Calculated properties

O-vacancy–2H complex near the interface of a SiO₂ overlayer on the polar GaN faces, amorphous SiO₂ on GaN(000-1) (N face), interface no. 2, 1.4 Å from the interface into the SiO₂ by HISS (remark: one site in one model; the passivant doesn't stay bonded at the defect; a nearby site is lower; a lower state of another sort isn't counted; includes a wider rearrangement of the stack; the same calculation in HSE06 missed its lab check) → (+4/+2) charge transition level above the VBM of GaN 1.37 eV
near-interface N vacancy complexed with 2 H atoms at Al₂O₃/GaN(0001), d = 6.2 Å into GaN, interface 2: N-polar GaN(000-1)/Al₂O₃ by TASK (remark: one site in one model; the passivant doesn't stay bonded at the defect; the same calculation in HSE06 missed its lab check) → (+3/+1) charge transition level above the VBM of GaN 0.29 eV
Ga_Si defect near the interface of Si₃N₄ with the polar faces of GaN, 4.0 Å into amorphous Si₃N₄ from interface 1 (Ga face, (0001), of GaN), site bonded to 4 N by TASK (remark: one site in one model; one charge is only metastable; the glass itself may hold the carrier; its rebonding leaves an atom further out short of a bond; involves a charge at which the stack's own anions bond to each other; the same calculation in HSE06 missed its lab check) → (+1/0) charge transition level above the VBM of GaN 0.18 eV, (+1/-1) charge transition level above the VBM of GaN 0.28 eV
O_i near the Al₂SiO₅/GaN(0001) interface, 5.4 Å into the GaN from interface 2, the N face, (000-1), of GaN against Al2SiO5, bonded to 4 Ga at charge +2, bonded to 3 Ga at charge -2 by HSE06 hybrid DFT (remark: one site in one model; one charge is only metastable; this method missed its lab check) → (0/-1) charge transition level above the VBM of GaN 3.59 eV, energy from the 0/-1 defect transition level up to the GaN CBM -0.38 eV, thermodynamic transition level ε(0/-1) relative to the valence band maximum of amorphous Al₂SiO₅ 4.54 eV, E_C − E_t (0/-1, a-Al₂SiO₅) 1.17 eV